Computed values

Nb3CN2 (Amm2) was studied in PET-OMat-S (machine-learned potential), where its lowest ω_opt(Γ) (< 0 if imaginary) equals 191.3 cm-1. Ru6ZnSi (P4/mmm) (on the lattice of Fe6ZnSi) was studied in HSE06, where its lowest ω_opt(Γ) (< 0 if imaginary) equals -68.12 cm-1.